Calculated properties

Crystal; System; Method; Quadrupole coupling eQVzz/h of ⁶⁹Ga [MHz]; Field-gradient asymmetry η; Net spin on the atom (in its Voronoi cell) [electrons]; Net s spin on the atom (in its PAW sphere) [electrons]; Net p spin on the atom (in its PAW sphere) [electrons]; Net d spin on the atom (in its PAW sphere) [electrons]
wurtzite GaN; fluorine–manganese defect pair (F_i–Mn_Ga), charge -1, spin 2, about Cs symmetry, nucleus: Ga with 4 N at 1.89 to 1.96 Å, 3.23 Å from the atom with the most spin, mean of 2 alike; hybrid DFT (HSE06); -11.4; 0.23; 0.006; 0.002; 0.003; 0.002